Simulation summary

With SevenNet-0 (machine-learned potential), we obtain for a (11-20) slab of As2CaCu2Sr (P-3m1) (film 4.2 angstroms in thickness) a surface formation energy of 0.81 J m⁻².